Computed values

At the LAK level, CdMg2SeTe2 (I-4m2) (remark: doubtful: it includes the strain energy of another functional's geometry) shows a formation energy of -1.0 eV per atom.
At the BEEF-vdW level, TaRe₂S₅Se (P3m1) shows a net spin moment of 0.1 Bohr magnetons per atom.
At the rVV10 level, CuAu-ordered In₀.₅Ga₀.₅P shows a calculated minimum direct band gap of 0.519 eV. Experiment gives In0.5Ga0.5P (alloy, F-43m) a band gap of 1.9 eV (298 K, direct, random alloy (disordered Ga/In)).
At the LDA level, Mg3HgSSe3 (Amm2) shows an atomic volume of 25 Å3/atom.
According to PET-OMat-S (machine-learned potential), ordered Zr₁.₅Hf₀.₅Cu (P4/mmm) has a frequency of the lowest Γ-point optical mode (negative values denote imaginary frequencies) of 68.59 cm⁻¹.
According to HSE06, KICl2 (C2/c) has a calculated electronic band gap of 3.4 eV.
According to r²SCAN, TaCuAl (Imma) has an atomic volume of 14 Å3/atom.
According to LDA, vacancy-ordered double perovskite rubidium hexabromotitanate(IV) (remark: doubtful: it includes the strain energy of another functional's geometry) has a formation energy of -1.8 eV per atom. Experimentally, Rb2TiBr6 (Fm-3m) has a formation enthalpy of -1517 kJ/mol.
According to r²SCAN, Sn₇STe₆ (R-3m) has an atomic volume of 31 Å3/atom.
According to PBEsol, HgIn₄Sb₄S (R3m) (+2% [1-100] uniaxial strain) has a calculated electronic band gap of 0.0 eV.
At the vdW-DF3-opt1 level, Y4Au3Li (P4/mmm) shows a formation energy of -0.7 eV per atom.
According to MS-PBEl, ordered Ta₁.₅Nb₀.₅Mo (P4/mmm) has a DOS near E_F (about ±0.2 eV) of 0.929 states/eV per atom.